First-principles data

Q: What does harmonic transition-state theory on r2SCAN+rVV10//rev-vdW-DF2 give for the reaction Cu(dmap)2* → Cu(dmap)* + dmap* on Al/Cu-terminated θ-CuAl2(101) (dmap: 1-dimethylamino-2-propoxide) (remark: the same calculation in rev-vdW-DF2 missed its lab check on barriers; it probably has a faster way to split)?
A: The log10(k_rev/s⁻¹) at 300 °C, per site at unit coverages is -1.9 and the log10 of the reaction probability per gas-surface collision at 300 °C is 0.0.